DFT results

hydroxylated monoclinic HfO2(-111), with 2.3 terminal OH and 2.3 bridging OH per nm², O atom (in Cl3HMoO; bonded to H and Mo, and to Hf of the surface) of the adsorbed product of the step O-MoCl4* + H2O → O-MoCl3(OH)* + HCl (earlier: MoCl5 binds at O-H and loses Cl as HCl), coverage 0.76 per nm² by r2SCAN on r2SCAN+rVV10 geometries (remark: the product may have lower forms) => Bader charge of O (ground state) -1.26 e, Bader charge of O (with the core hole, counting its charge) -0.98 e, adsorbate's gain of Bader electrons with the core hole (which overstates the charge transfer) 0.30
bare anatase TiO2(101), O atom (bonded to C, and to Ti of the surface; accepting an H bond from O) of intact adsorbed hexafluoroacetylacetone (enol), coverage 0.86 per nm² by r2SCAN on r2SCAN+rVV10 geometries (remark: at best metastable, as a reacted form is lower) => Bader charge of O (ground state) -1.17 e, Bader charge of O (with the core hole, counting its charge) -0.71 e, adsorbate's gain of Bader electrons with the core hole (which overstates the charge transfer) 0.30